DFT results

According to PET-OMat-S (machine-learned potential), VTaNbN₃ (space group P3m1) has a bulk modulus of 280 GPa.
At the PBEsol level, Rb6H4ClF (space group C2/m) shows a bulk modulus of 14 GPa.
According to MACE-MPA-0 (machine-learned potential), PdCoNiSi₆ (space group Imm2) has a bulk modulus of 156 GPa.
At the SevenNet-l3i5 (machine-learned potential) level, Zr₈C₄N (space group P4̄m2) shows a bulk modulus of 167 GPa.
According to GFN1-xTB (tight binding), PtCu6 (space group R-3) has a bulk modulus of 86 GPa.
In the lab, Kr (fcc, Fm-3m) shows a bulk modulus of 3.5 GPa (low temperature). At the PET-OMat-S+D3(BJ) (machine-learned potential) level, Kr (space group Im-3m) shows a bulk modulus of 4 GPa.
According to SOGGA, SrMg₂La (space group Fm3̄m) has a bulk modulus of 29 GPa.
At the r2SCAN level, Ag₂ZnBr₂I₂ (space group P1) shows a bulk modulus of 16 GPa.
According to PET-OMat-S+D3(BJ) (machine-learned potential), Hf₂Pd₂GaBi (space group P4̄m2) has a bulk modulus of 129 GPa.
At the PBEsol level, CuInSn (space group F4̄3m) shows a bulk modulus of 73 GPa.
According to r2SCAN, ordered Sn₀.₅Ge₀.₅S (space group P4/mmm) has a bulk modulus of 61 GPa.
According to PET-OMat-S (machine-learned potential), La2FeIr4Si3 (space group P-4m2) (remark: not the ground state) has a bulk modulus of 151 GPa.
At the r2SCAN level, AgCu₂In₄ (space group R3̄m) shows a bulk modulus of 71 GPa.
According to SevenNet-0 (machine-learned potential), NaScSSe (space group R3m) has a bulk modulus of 47 GPa.
At the r2SCAN level, Hf5C4O (space group Immm) shows a bulk modulus of 239 GPa.
At the MACE-MPA-0 (machine-learned potential) level, Rb₂InBiCl₆ (space group R3) shows a bulk modulus of 15 GPa.
According to HSE06, Na₂ThP₂ (space group P3̄m1) has a bulk modulus of 51 GPa.
At the HISS level, CsVCl6 (space group F-43m) shows a bulk modulus of 5 GPa.
According to MACE-MPA-0 (machine-learned potential), CaMgAuSi₂ (space group I4̄m2) has a bulk modulus of 75 GPa.
At the PBEsol level, Pr₂ZrO₂ (space group I4/mmm) shows a bulk modulus of 48 GPa.
At the SevenNet-l3i5 (machine-learned potential) level, BaGeAs2O8 (space group C2/m) shows a bulk modulus of 58 GPa.
According to EAM (force field), AgCu (space group P4/mmm) (remark: doubtful: it relaxed to a cell whose proportions differ from the given one's by over 8%) has a bulk modulus of 138 GPa.
According to SevenNet-0 (machine-learned potential), Co₈NiAg (space group P3m1) has a bulk modulus of 191 GPa.
According to r²SCAN+D3(BJ), C₃₄H₂₄S₂ (space group C2/c) has a bulk modulus of 13 GPa.